hexagonal ZnMgSc (No. 189) by r2SCAN => nearest neighbours (Mg–Zn) 2.67 Å, nearest neighbours (Sc–Zn) 2.92 Å
orthorhombic FeCdTl2F6 (No. 71) by r2SCAN+U => nearest neighbours (Fe–F) 2.05 Å, nearest neighbours (Cd–F) 2.21 Å, nearest neighbours (Tl–F) 3.00 Å